Computed values

HSE06 predicts that rhombohedral perovskite potassium niobate (+1.6% biaxial strain in the (11-20) plane) has a calculated E$_g$ (direct) of 4.635 eV.